Calculated properties

AgC4N3 (space group Ima2); r²SCAN+D4; hole conductivity effective mass (directional harmonic mean) 2.100 m_0
CrPd2O6, sheet; TASK; maximum spin magnetic moment on a single atom 2.467 μB